## Rh3Cu3S8 (R-3m)
DFT-r2SCAN results
electronic density of states near the Fermi level (within about 0.4 eV): 0.627 states/eV per atom

## rhombohedral Sc$_{4}$CoPd$_{2}$Zn (R-3m, No. 166), neutral O in an interstitial position, 32-atom host supercell
DFT-HSE06 results
electronic density of states near the Fermi level (within about 0.4 eV): 0.449 states/eV per atom